{"compound": "Ba₃CaS₄", "space_group": "Cmmm", "method": "vdW-DF-C09", "remark": "doubtful", "electron effective mass [m₀]": 0.40}